[r2SCAN] monoclinic calcium iron tantalum oxide (Ca₃FeTa₂O₉) [No. 5]: highest spin magnetic moment among all atomic sites = 3.630 Bohr magnetons
[r2SCAN+rVV10] hcp Fe [P63/mmc] (remark: without LO-TO splitting): maximum zone-center phonon frequency (no LO-TO splitting) = 344 1/cm
[PBE] orthorhombic cobalt telluride (CoTe) [No. 63]: DOS near E_F (about ±0.4 eV) = 0.831 states/eV per atom
[r2SCAN] In2TeSe, sheet (remark: doubtful): ionization potential = 5.7 eV
[SevenNet-0+D3(BJ) (machine-learned potential)] ZnSnO2 [I4mm]: lowest optical-branch frequency at the BZ center (negative for an imaginary mode) = 124.7 1/cm
[MACE-MPA-0+D3(BJ) (machine-learned potential)] orthorhombic Li₃NO₄ [No. 62]: G_VRH = 37.34 GPa, Hill Young's modulus E_H = 94.22 GPa, Poisson's ratio from the Hill-averaged bulk and shear moduli = 0.262, polycrystalline longitudinal sound velocity = 7.195 km s⁻¹, polycrystalline transverse sound velocity = 4.087 km s⁻¹, elastic Debye temperature θ_D = 646.1 K
[PET-OMat-S (machine-learned potential)] hexagonal ordered LaPd₂Ga₁.₅Al₁.₅ [No. 191]: average volume per atom = 19 Å³/atom
[rVV10] trigonal Cu₂CdSiO₄ [No. 164]: total magnetic moment per atom = 0.0 μB/atom
[LDA] tetragonal cesium potassium tungsten fluoride (CsKWF₆) [No. 119]: cell length a = 5.988 Å, lattice parameter c = 8.464 Å, volumetric mass density = 5.142 g/cm³, ⟨d_NN⟩ = 2.191 Å
[r2SCAN] trigonal K₃Sb₂Cl₉ [No. 150]: effective mass of electrons = 0.94 m_e
[r2SCAN] rutile MgF₂ [No. 136]: calculated lowest direct bandgap = 8.041 eV [measured: band gap = 12.2 eV]
[PBE0] 1T-HfS₂, under biaxial strain of +3% in the (0001) plane: calculated lowest direct bandgap = 3.250 eV